First-principles data

Formula; Symmetry; Functional; net magnetization [Bohr magnetons per atom]
H2Se4TaV; Pm; r2SCAN+rVV10; 0.00
barium titanium oxide (Ba2TiO4); Cmcm; DFT-r2SCAN; 0.00